Compound; Symmetry; Method; Energy relative to the P63mc phase [meV per atom]
silicon carbide; P3m1, #156; RPA@r2SCAN; 1.21